formula  space group  system  theory  remark  result
Ag₄Al₃  R3̄m, rhombohedral  -  r2SCAN+rVV10  -  electronic density of states near the Fermi level (within about 0.2 eV) 0.242 states/eV per atom
In₃Ga₅As₈  Pm, monoclinic  substitutional cadmium impurity at the indium site (Cd_In) (site 1 of 3), 1 out of 6  MACE-MPA-0 (machine-learned potential)  -  substitution energy 0.25 eV
V₅W₂Cr  I4/mmm, tetragonal  -  DFT-PBEsol  -  electronic density of states near the Fermi level (within about 0.4 eV) 1.105 states/eV per atom
SrAuSi  P3m1, trigonal  neutral gold vacancy (V_Au), 54 atoms per supercell  DFT-PBEsol  -  electronic density of states near the Fermi level (within about 0.4 eV) 0.570 states/eV per atom
TiGe3O8  Pmmm  Sb substituting for Ti, 1 in 4  r2SCAN+D3(BJ)  -  M_tot per cell 1 μ_B; largest on-site spin moment 0.355 μ_B
Ti₄SnBiN₂  P6̄m2, hexagonal  neutral nitrogen vacancy (V_N), 32-atom cell, μi = μi(pure element)  DFT (r2SCAN)  -  ΔEf 4.45 eV
NbNiGe  Pnma  (010) surface, 3.7 Å film  hybrid DFT (HSE06)  -  computed VBM–CBM gap 0.00 eV
Ba₂LaRuO₆  P1̄, triclinic  substitutional sodium impurity at the barium site (Na_Ba), 1 out of 6  hybrid DFT (HSE06)  not the ground state  computed gap between the highest occupied and lowest unoccupied levels 0.683 eV; M_tot per cell 8 μ_B; largest on-site spin moment 2.176 μ_B